Compound, Method, Remark, Result
a-Pb₀.₅Bi₀.₄₃Nb₀.₀₇Ox, r²SCAN+rVV10, a learned potential made the glass, ρ 8.119 g/cc; modulus of elasticity 33.3 GPa; mean cationic coordination number ⟨CN⟩ 4.44; mean bond length 2.253 angstrom; per-atom formation energy -1.41 eV/atom
a-Al₀.₅₄Y₀.₃₆Si₀.₁Ox, a learned potential, -, ρ 3.808 g/cc; number of atoms per unit volume 78.82 atoms/nm³; mean cationic coordination number 5.145
amorphous Ge23Sb21Se56, r²SCAN with HSE06's shift, a learned potential made the glass, n(1550 nm) 3.221
amorphous Si75Ti25 oxide, r²SCAN with HSE06's shift, a learned potential made the glass, calculated Tauc bandgap E_g 4.95 eV; n(633 nm) 1.623